Task: estimate the DFT-PBEsol result for Ge5 Sn1 (space group P21, monoclinic).
Answer: formation energy from the elements 0.12 eV per atom

Task: estimate the DFT-PBEsol result for Ni1 Pd5 V2 (space group I4/mmm, tetragonal).
Answer: volume per atom 13.7 Å³/atom

Task: estimate the PET-OMat-S (machine-learned potential) result for Y5Co4Cu (space group P4/mmm) (remark: without LO-TO splitting).
Answer: highest optical phonon frequency at Γ 204 1/cm

Q: What does DFT-HSE06 give for Cs2 Se4 Tl1 V1 (space group I-42m, tetragonal) (uniaxial [110] strain of -0.75%)?
A: The lowest zone-center optical phonon frequency (negative if imaginary) is 28.66 1/cm.

Q: What does DFT-HSE06 give for N3 Ta2 V4 (space group C2/m, monoclinic)?
A: The DOS within ~0.4 eV of E_F is 0.389 states/eV per atom, the VRH shear modulus G is 134.1 GPa, the E_VRH is 350.4 GPa, the maximum phonon frequency at Γ (simulation cell) is 745.6 1/cm, the mixing energy relative to Ta2N and V2N in the P-31m structure is 60.02 meV per atom and the Hill-averaged Poisson ratio is 0.306.

Task: estimate the DFT-PBEsol result for Be2 Mg1 S4 Zn1 (space group P-42m, tetragonal) (under biaxial strain of +1% in the (001) plane).
Answer: lowest zone-center optical phonon frequency (negative if imaginary) 111.1 1/cm

Task: estimate the WC result for As3 Mg2 Sb1 Sr4 (space group Cm, monoclinic).
Answer: orientationally averaged effective hole mass (harmonic average) 0.363 m₀ and mixing energy relative to Sr2MgSb2 and Sr2MgAs2 in the Cmc21 structure 1.558 meV per atom

Q: What does DFT-PBEsol give for SnPb2SiO8 (space group C2/m)?
A: The volume per atom is 11.9 Å³/atom.